Simulation summary

## Na2CaBiH [P4/mmm]
r²SCAN results
energy above the convex hull: 23 meV/atom
E_coh: 2.41 eV atom⁻¹
density: 4.37 g cm⁻³
formation energy per atom including spin-orbit coupling: -0.622 eV atom⁻¹

## monoclinic RbNaScCl5 [C2/c, no. 15]
r2SCAN+SOC results
SOC-induced valence-band spin splitting: 0.00 meV
coefficient α of the SOC-induced valence-band spin splitting: 0.00 eV Å
conduction-electron spin splitting: 0.00 meV
k-linear conduction-band spin-splitting coefficient: 0.00 eV Å

## monoclinic Na3Sr2MoO6 [C2/m, no. 12]
r2SCAN+U results
energy above the convex hull: 43 meV/atom
density: 4.26 g cm⁻³

## monoclinic NiIrSe4 [C2/m, no. 12]
r2SCAN+rVV10 results
volume-normalized absorption cross section of a small nanosphere in water (400–700 nm): 18 μm²/μm³
volume-normalized absorption cross section of a small nanosphere in water (700–1350 nm): 5.5 μm²/μm³

## cubic NbNiCuZn [F-43m, no. 216]
r²SCAN results
spectral position of the reflectivity minimum: 740 nm
reflectivity at the bottom of the spectral dip: 49 %

## Sc3Ni6Ge2 [Im-3m]
r²SCAN results
remark: metallic, and in good metals electrons carry most of the heat
ratio of bulk to shear moduli (K/G): 1.84
longitudinal sound velocity: 5.91 km/s
speed of sound (transverse waves): 3.32 km/s
mean acoustic wave velocity: 3.69 km/s
T_D: 456 K
minimal lattice thermal conductivity (k_min): 1.2 W/mK

## orthorhombic K2BaPbBi2 [Pmc21, no. 26]
r2SCAN+rVV10 results
hole effective mass along a: 0.28 m_0
hole effective mass along the c axis: 0.51 m_0
hole effective mass along the b axis: 0.89 m_0

## tetragonal CaAu2Ga6 [P4/mmm, no. 123]
r²SCAN results
real part of the dielectric constant at a wavelength of 633 nm: -28
imaginary part of the dielectric function at 633 nm: 28

## LaMg2Pt [Cmcm]
r²SCAN results
real part of the dielectric constant at a wavelength of 633 nm: -4.4
imaginary part of the dielectric function at 633 nm: 23

## Cs6PbI8 [R-3]
r2SCAN+rVV10 results
mean atoms-in-molecules (AIM) charge on Cs: 0.81 e
mean atoms-in-molecules (AIM) charge on Pb: 1.02 e
mean atoms-in-molecules (AIM) charge on I: -0.74 e

## NaLi3Th2Se6 [C2/m]
r2SCAN shifted to the HSE06 gap results
long-wavelength refractive index: 2.44
optical dielectric constant: 5.96
optical constant n at 589 nm: 2.63
static electronic birefringence: 0.122
birefringence at 589 nm: 0.142
threshold energy for direct absorption of 1 per micrometer: 2.84 eV

## orthorhombic KAgNpS3 [Cmcm, no. 63]
r²SCAN results
bulk modulus K: 33 GPa

## monoclinic Rb2ZrTe3 [C2/c, no. 15]
r2SCAN+rVV10 results
centre of gravity of the occupied Te 5p states with respect to the top of the valence band: -1.64 eV

## tetragonal GaCr2O6 [P42/mnm, no. 136]
HSE06 results
calculated VBM–CBM gap: 0.00 eV

## tetragonal SrSc4Pd5 [P4/mmm, no. 123]
r²SCAN results
Drude plasma energy ħΩ_p: 4.80 eV
root-mean-square Fermi velocity: 5.57 ×10⁵ m/s
electrical resistivity times electron MFP: 12.6 ×10⁻¹⁶ Ω m²
minimum plasma frequency: 2.67 eV
largest intraband plasma frequency: 5.57 eV
ρλ along the most favorable axis: 9.68 ×10⁻¹⁶ Ω m²

## CaSbAsO6 [P-31c]
r²SCAN results
oxygen electric field gradient (V_zz): -10.4 ×10²¹ V/m²
oxygen electric field gradient (EFG) asymmetry parameter: 0.91
magnitude of the O quadrupole coupling constant: 6.42 MHz
highest O NQR frequency: 1.72 MHz

## cubic V3Mo [Fm-3m, no. 225]
r²SCAN results
number of electrons in occupied 3d states per V atom: 3.9
DOS-weighted average of E − E_F over occupied V 3d states: -1.47 eV
number of electrons in occupied 4d states per Mo atom: 5.5
DOS-weighted average of E − E_F over occupied Mo 4d states: -2.19 eV

## monoclinic Na2PbHfCl8 [P2/m, no. 10]
r2SCAN+SOC results
SOC-induced valence-band spin splitting: 0.00 meV
coefficient α of the SOC-induced valence-band spin splitting: 0.00 eV Å
conduction-electron spin splitting: 0.00 meV
k-linear conduction-band spin-splitting coefficient: 0.00 eV Å

## Sr5Mn2N6 [C2/c]
r²SCAN results
magnetization M: 0.00 μ_B/atom

## trigonal FeZrSbO6 [P312, no. 149]
r2SCAN+U results
modulus of the Fe atomic spin moment with SO coupling: 4.02 Bohr magnetons

## orthorhombic Zr2Co5B4 [Fmmm, no. 69]
r²SCAN results
lightness (L*): 77
CIELAB red-green coordinate a*: 3
color parameter b*: 4
chroma C*: 5

## monoclinic Ba2AuSn2 [C2/m, no. 12]
r²SCAN results
volume-normalized absorption cross section of a small nanosphere in water (400–700 nm): 18 μm²/μm³
volume-normalized absorption cross section of a small nanosphere in water (700–1350 nm): 5.8 μm²/μm³

## tetragonal BaPd2GaSb [P4/nmm, no. 129]
r²SCAN results
barium electric field gradient (V_zz): -3.12 ×10²¹ V/m²
barium electric field gradient (EFG) asymmetry parameter: 0.00
magnitude of the Ba quadrupole coupling constant: 17.8 MHz
highest Ba NQR frequency: 8.90 MHz
gallium electric field gradient (V_zz): 7.54 ×10²¹ V/m²
gallium electric field gradient (EFG) asymmetry parameter: 0.00

## triclinic Cu2ZnSnSe3S [P1, no. 1]
r²SCAN results
number of electrons in occupied 5p states per Sn atom: 2.0
number of electrons in occupied 4p states per Se atom: 4.8
centre of gravity of the occupied Se 4p states with respect to the top of the valence band: -3.71 eV
number of electrons in occupied 3p states per S atom: 4.9
centre of gravity of the occupied S 3p states with respect to the top of the valence band: -4.28 eV